Task: estimate the ωB97M-V//r2SCAN+rVV10 result for the reaction Al(NH2)* + F* + NH3(g) → Al(NH2)2* + HF(g) at a top Al atom (originally bonded to 6 F) on alpha-AlF₃ (011̄2), 6-fold coordinated site (1.92 nm² surface cell) (remark: not checked against measurements).
Answer: ΔE_uptake of the ligand 0.52 eV

Task: estimate the HSE06-D3(BJ)//r2SCAN+rVV10 result for the reaction Hf(OCH3)2* + F* + CH3OH(g) → Hf(OCH3)3* + HF(g) at the added Hf atom (originally bonded to 6 F) on HfF₄(100) surface with one added formula unit of HfF₄ (1.52 nm² surface cell) (remark: not checked against measurements).
Answer: ΔE_uptake of the ligand 0.00 eV

Q: What does HSE06-D3(BJ)//r2SCAN+rVV10 give for the reaction Zn(SMe2)* + SMe2(g) → Zn(SMe2)2* at a top Zn atom (originally bonded to 4 Cl) on δ-ZnCl2(100) (1.82 nm² cell) (remark: not checked against measurements; a state may be metastable)?
A: The ΔE_uptake of the ligand is -0.33 eV.

Q: What does rev-vdW-DF2//r2SCAN+rVV10 give for the reaction Ti* + CH3SH(g) → Ti(SCH3)* + H* (on O) at a top Ti atom (originally bonded to 5 O) on (110)-oriented rutile TiO₂ with a bare surface (1.15 nm² surface cell) (remark: not checked against measurements; sensitive to the slab's thickness)?
A: The ΔE_uptake of the ligand is -1.05 eV.

Q: What does r2SCAN+rVV10 give for the reaction NiCl2* + N2H4(g) → NiCl2(N2H4)* at the added Ni atom (originally bonded to 3 Ni) on Ni(111) with an adatom (1.30 nm² surface cell) (remark: not checked against measurements; a state may be metastable)?
A: The ΔE_uptake of the ligand is -1.29 eV.

Q: What does r2SCAN+rVV10 give for the reaction Ga(CH3)* + Cl* + CH4(g) → Ga(CH3)2* + HCl(g) at a top Ga atom (originally bonded to 3 N and 2 Cl) on GaN(0001) with three Cl for every four top Ga atoms (1.05 nm² surface cell) (remark: not checked against measurements; a state may be metastable; the polar slab has an unscreened field)?
A: The ΔE_uptake of the ligand is 4.22 eV.

Task: estimate the r2SCAN+rVV10 result for the reaction HfH3* + F* + SiH4(g) → HfH4* + SiH3F(g) at a top Hf atom (originally bonded to 6 F; already out on the surface, 6.3 Å from its lattice site) on fluorinated m-HfO₂(1̄11) with 18.3 F/nm² (reconstructed surface, 1.31 nm² cell) (remark: not checked against measurements; includes a rearrangement of the surface; the last uptake includes an O atom's return to its site; the surface has many rebuilt forms, and lower ones may exist; the surface is metastable, as it has a lower form).
Answer: ΔE_uptake of the ligand 0.98 eV

Task: estimate the rev-vdW-DF2//r2SCAN+rVV10 result for the reaction Al* + F* + CF3COOH(g) → Al(CF3COO)* + HF(g) at a top Al atom (originally bonded to 3 F and 3 O) on fluorine-passivated α-Al₂O₃(0001) with 10.2 fluorine atoms per nm² (reconstructed surface, 1.37 nm² cell) (remark: not checked against measurements; the surface has many rebuilt forms, and lower ones may exist).
Answer: ΔE_uptake of the ligand -0.85 eV

Task: estimate the ωB97M-V//r2SCAN+rVV10 result for the reaction Ni(OCH3)* + F* + CH3OH(g) → Ni(OCH3)2* + HF(g) at a top Ni atom (originally bonded to 5 F) on NiF₂(110) facet (1.20 nm² surface cell) (remark: not checked against measurements).
Answer: ΔE_uptake of the ligand 0.24 eV

Q: What does ωB97M-V//r2SCAN+rVV10 give for the reaction Sn(tfac)2* + F* + Htfac(g) → Sn(tfac)3* + HF(g) (tfac = trifluoroacetylacetonate) at a top Sn atom (originally bonded to 5 O and 1 F) on fluorinated rutile SnO2(110), with 9.3 F per nm² (1.29 nm² cell) (remark: not checked against measurements; a state may be metastable; crowded by its periodic images; sensitive to the slab's thickness)?
A: The ΔE_uptake of the ligand is -0.16 eV.

Task: estimate the r2SCAN+rVV10 result for the reaction Hf(tfac)3* + Cl* + Htfac(g) → Hf(tfac)4* + HCl(g) (tfac = trifluoroacetylacetonate) at a top Hf atom (originally bonded to 4 O and 3 Cl) on chlorinated monoclinic HfO2(-111), with 9.2 Cl per nm² (1.31 nm² cell) (remark: not checked against measurements; crowded by its periodic images; includes the strain of a crowded layer; may include a rearrangement of the surface).
Answer: ΔE_uptake of the ligand 0.31 eV

Q: What does rev-vdW-DF2//r2SCAN+rVV10 give for the reaction YCl3* + CO(g) → YCl3(CO)* at a top Y atom (originally bonded to 5 O) on bare bixbyite Y2O3(111) (1.94 nm² cell) (remark: not checked against measurements; a state may be metastable)?
A: The ΔE_uptake of the ligand is 0.20 eV.